crystal; space group; system; functional; result
Ru2CuNiAl4; P4mm, no. 99; -; DFT (LDA); atomic volume 12.5 Å³/atom
PuPt; Cmcm, no. 63; -; MACE-MPA-0 (machine-learned potential); formation energy -0.89 eV per atom
Pd3Co2In2; C2/m, no. 12; +3% (100) biaxial strain, out-of-plane dimension fixed; DFT (r2SCAN); net magnetization 0.58 μB/atom
C2H6Hg; P21/c, no. 14; -; rVV10; atomic volume 10.6 Å³/atom
Li2Bi2ZrO4Se2; I4/mmm; -; r²SCAN+rVV10; direction-averaged hole mass m_h (harmonic mean) 0.658 m0
Ga3S4; C2/m, no. 12; -; DFT-PBEsol; bulk modulus B_0 66 GPa
Ba2SrHgO4; P2/m, no. 10; -; DFT (r2SCAN); atomic volume 19.5 Å³/atom
Rb4Ta3NbO12; Im-3m, no. 229; -; DFT-PBEsol; effective mass of electrons 0.39 m0
CaZn2O3; I-4m2, no. 119; -; GW (G₀W₀@PBE); theoretical E_gap 2.78 eV
Ag2CuSnSe4; I-4, no. 82; -; hybrid DFT (HSE06); density of states within about 0.2 eV of the Fermi energy 0.514 states/eV per atom
UIrGa5; P4/mmm, no. 123; [100] axis strained uniaxially by +0.5%; PBEsol+SOC; density of states within about 0.2 eV of the Fermi energy 0.666 states/eV per atom
Ca3MgMo4O16; C2; -; MACE-MPA-0 (machine-learned potential); atomic volume 12.9 Å³/atom